Calculated properties

ωB97X-D3(BJ) (ωB97X-V for some structures) gives an intermediate species in the vapor-phase ligand exchange of WO(CH3)2F2 with Al(CH3)3 producing WO(CH3)3F and Al(CH3)2F (in the singlet state, with the new bonds and those yet to be cleaved) an entropy relative to the separated reactants at 298 K and 1 bar of -196.5 J/(mol K).

DFT (r2SCAN) gives a gold-for-zinc substitution in sphalerite (zinc(II) sulfide) (overall spin moment 2 μB when the defect charge is +1, 1 μB when it is 0) (remark: this method missed its lab check) a charge-state transition level (1+/0) referenced to the VBM of 0.07 eV and a charge-state transition level (1+/0) under the CBM of 2.64 eV.

HSE06 ΔSCF on r2SCAN+rVV10 geometries gives a Ta atom (in Cl3Ta; bonded to 3 Cl, and to 3 O of the surface) of the adsorbed product of the step O-H* + O-TaCl4* → (O)2TaCl3* + HCl (earlier: TaCl5 binds at O-H and loses Cl as HCl) on hydroxylated α-Al2O3(0001) surface with 15.3 bridging OH groups per nm² (at a coverage of 0.73/nm²) (remark: its lab check passed, but had no case like this; its calibration, in a metal, may not carry over; the product may have lower forms; less sure for a transition metal in a compound) a BE(Ta 4f7/2) relative to E_vac of the surface prior to adsorption (single-line experimental calibration) of 30.67 eV.

DD-r2SCAN gives Ta on Hf's site next to interstitial H in HfZrO4 (Pc) (net spin 1 μB at charge -1 and 0 μB at charge -2, in a metastable form at charge -2) (remark: a lower electronic state was found; such values missed their lab check) a vertical optical ionization energy, electron to the conduction band, initial charge state -2 of 2.02 eV.

rev-vdW-DF2//r2SCAN+rVV10 gives the etch step SF6(g) → 2 F (each on 1 Ni) + SF4 (on 1 Ni), where the SF4 is held only through its F, with no bond from its S to the surface (SF6 breaking its S-F bond) on clean NiO(100) surface (cell area 1.38 nm²) (remark: not checked against measurements; a barrierless path may exist; a spin crossing wasn't calculated; a structure isn't fully relaxed; its electronic state is in doubt; no Hubbard U) an Ea from the adsorbed state of -0.06 eV, a transition state energy with respect to the separated reactants of -0.27 eV, an activation energy of the reverse reaction of 1.98 eV and an Ea,overall (largest rise from any state to a later one) of 0.00 eV.

PBEsol on r2SCAN+rVV10 geometries gives a free-standing (-111) film of 6 cation layers cut from monoclinic (P21/c) HfO2 (with 2 H2O taken up on each face, doped with 1 Ti for Hf per 44 Å² cell, dopants in the outermost cation layer) (remark: not checked against measurements) a solution energy relative to rutile TiO2 and monoclinic HfO2 of 0.147 eV per Ti.

r2SCAN+rVV10 gives the reaction Hf-O + HBr → Hf-Br + H-O of one molecule with one Hf-O bond in amorphous Hf2Si2O5N2 (at one 2.01 Å bond picked for a low transition state, with the attacked Hf bonded to 5 O and 1 N, and the leaving O to 1 Si and 2 Hf at angles of 94° and 162° to the bond, in the product) (remark: a learned potential made the glass; other bonds change too; the molecule falls apart with no barrier) a Bader effective charge of the Hf being attacked of 2.58 e, a Bader effective charge of the departing O atom of -1.47 e, an AIM charge on the bromine atom from the reactant molecule of -0.61 e and a Bader charge on the transferred H atom of 0.65 e.

harmonic transition-state theory on rev-vdW-DF2 predicts that the formation of Al(CH3)2* and H* from AlH(CH3)2* on the Al/Ir-terminated IrAl(110) slab with Cl preadsorbed at an areal density of 7.8 nm⁻² (A = 1.02 nm²) (remark: this method missed its lab check on clean surfaces' barriers; an adsorbed state may be short-lived; it may split as it lands; the saddle has no imaginary mode on a rigid slab; the layer rearranges into a higher form than its reference, and a lower one may exist; the saddle is mainly another motion than the bond's breaking) has a base-10 logarithm of the forward reaction rate constant in s⁻¹ at 200 °C of 12.0, a base-10 logarithm of the forward reaction rate constant in s⁻¹ at 300 °C of 12.1 and a base-10 logarithm of the forward reaction rate constant in s⁻¹ at 400 °C of 12.1.

rev-vdW-DF2 predicts that the band of the bend of OH bonded to Ga and In (mixed with the W-F stretch of F bonded to W; the 4th highest in wavenumber of 4 such; one mode per cell) at the reacting site after the step O-H* + O-WF5* → (O)2WF4* + HF (earlier: WF6 binds at O-H and loses F as HF) on amorphous InGaZnO4 with 6.9 OH/nm² (simulation cell of 1.2 nm²) (remark: not checked against measurements; one small patch, and a learned potential made the glass; the product may have lower forms) has an IR intensity per cell with the field normal to the surface of 5.8 km/mol.

rev-vdW-DF2 predicts that an ordered monolayer of the sulfonic acid C4H10O3S (R-SO3H → RSO3* + ½ H2, R = butyl) on unmodified nickel (111) (1-molecule cell, 3.21 molecules/nm²) (remark: this kind of calculation missed its lab check) has a monolayer thickness (top atom of the uncoated surface to top atom of the molecules, excluding H) of 6.1 Å.

rev-vdW-DF2 predicts that an ordered monolayer of the sulfonic acid C6H6O3S (R-SO3H → RSO3* + H*, R = phenyl, H* on a surface anion) on clean rutile TiO2(110) slab (remark: not checked against measurements; sensitive to the slab's thickness; a small difference, which magnifies errors; at one density or more, not every molecule is bonded to the surface; at one density or more, protons moved, so the layer isn't quite the equation's product) has a ΔE per added molecule (3.49 → 5.23 molecules/nm², ΔE < 0 favorable) of -0.8 eV.

PBE0-D3(BJ)/SMD//B3LYP-D4 with no outer waters gives the aqueous conversion of [Hf(C6H5O)(OH)3(H2O)2] (distorted octahedral, singlet, ligand bound by 1 phenolic O) to [Hf(C6H5O)(OH)3(H2O)] (trigonal bipyramidal, singlet, ligand bound by 1 phenolic O) (balanced by liquid water; ligand, in any protonation state: phenolate) (remark: not checked against measurements) a standard Gibbs energy change at 25 °C of 15.3 kJ/mol.